First-principles data

* tetragonal Hf2N (dihafnium nitride) [I41/amd]: r²SCAN mean Hf Bader volume 17.3 Å³, mean N Bader volume 12.0 Å³
* monoclinic Y2Co [C2/m]: r²SCAN mean Y Bader volume 22.5 Å³, mean Co Bader volume 30.0 Å³
* triclinic BaAu2GeSe3S [P1]: r2SCAN+rVV10 mean Ba Bader volume 28.5 Å³, mean Au Bader volume 26.9 Å³, mean Ge Bader volume 14.7 Å³, mean Se Bader volume 30.1 Å³, mean S Bader volume 27.2 Å³
* Mg3Pd [Pmmn]: r²SCAN mean Mg Bader volume 7.5 Å³, mean Pd Bader volume 50.3 Å³
* calcite-type FeBO3 [R-3c]: r2SCAN+U mean Fe Bader volume 7.5 Å³, mean B Bader volume 1.4 Å³, mean O Bader volume 12.0 Å³
* monoclinic AuZn13 [C2/m]: r²SCAN mean Au Bader volume 20.4 Å³, mean Zn Bader volume 14.3 Å³
* cubic ThPtSn [F-43m]: r²SCAN mean Th Bader volume 23.4 Å³, mean Pt Bader volume 27.7 Å³, mean Sn Bader volume 27.4 Å³
* monoclinic Sc2ZnAl2 [C2/m]: r²SCAN mean Sc Bader volume 13.0 Å³, mean Zn Bader volume 25.0 Å³, mean Al Bader volume 22.3 Å³
* Ba2BiPuO6 [C2/m]: r2SCAN+U mean Ba Bader volume 24.2 Å³, mean Bi Bader volume 16.9 Å³, mean Pu Bader volume 14.6 Å³, mean O Bader volume 14.9 Å³
* tetragonal La3Fe2Si2N3 [I4/mmm]: r²SCAN mean La Bader volume 19.8 Å³, mean Fe Bader volume 13.6 Å³, mean Si Bader volume 13.7 Å³, mean N Bader volume 16.1 Å³
* orthorhombic Ba4TeSe2S [Imma]: r2SCAN+rVV10 mean Ba Bader volume 28.8 Å³, mean Te Bader volume 51.5 Å³, mean Se Bader volume 44.1 Å³, mean S Bader volume 41.1 Å³
* LiBaScS3 [Cmcm]: r²SCAN mean Li Bader volume 3.1 Å³, mean Ba Bader volume 25.8 Å³, mean Sc Bader volume 10.4 Å³, mean S Bader volume 30.4 Å³